Calculated properties

Crystal; Case; Functional; Remark; Isotropic hyperfine constant A_iso of ¹¹⁵In [MHz]; Principal ¹¹⁵In hyperfine coupling constant of least magnitude [MHz]; ¹¹⁵In HFCC (intermediate-magnitude principal component) [MHz]; Principal value of A(¹¹⁵In) with the largest magnitude [MHz]
amorphous InGaZnO4; "In atom (neighbours O at 2.05, 2.08, 2.12, 2.13 and 2.45 Å; nearest metal Ga at 3.03 Å; 4.11 Å from the defect) at an O vacancy (charge +1; the missing O was bonded to 1 In and 3 Zn; nearest metals Zn at 2.0 Å, In at 2.1 Å, Zn at 2.2 Å, Zn at 2.5 Å and Zn at 3.4 Å)"; LAK on r2SCAN geometries; "not checked against measurements; a learned potential made the glass; it may ionize in a larger cell; the isotropic part lacks core polarization; this form is never the stable one in HSE06"; 108; 106; 106; 111